First-principles data

1. Ca4PrO(BO3)3 [Cm]: r2SCAN0 formation enthalpy -3.24 eV atom⁻¹
2. RbTi2(PO4)3 [R-3c]: revTPSS formation enthalpy -2.58 eV atom⁻¹
3. CuAl2-type FeGe2: LAK formation enthalpy 0.28 eV atom⁻¹
4. schafarzikite (FeSb2O4): vdW-DF-cx formation enthalpy -1.23 eV atom⁻¹